the yttrium bismuth tantalum oxide YBiTa2O8 [P2, no. 3] was studied in HSE06, where its calculated direct band gap equals 4.47 eV.

Within HSE06, Ba2MgCdTe4 [Pmc21] is found to have a calculated direct band gap of 2.03 eV.

HfSSe [P3m1, no. 156] was studied in r²SCAN+D4, where its calculated direct band gap equals 1.93 eV.

Within r²SCAN+rVV10, BaHNSr [P63mc, no. 186] is found to have a calculated direct band gap of 2.17 eV.

NbOIBr [C2] was studied in HSE06, where its calculated direct band gap equals 1.87 eV.

the silver scandium gallium fluoride Ag2ScGaF12 [P-1, no. 2] was studied in HSE06, where its calculated direct band gap equals 2.50 eV.

Within HSE06, the cesium niobium nitride CsNbN2 [Fd-3m, no. 227] is found to have a calculated direct band gap of 2.57 eV.

RhReAs2Te2 [Pc] was studied in HSE06, where its calculated direct band gap equals 1.08 eV and its calculated fundamental gap including spin–orbit effects equals 0.52 eV.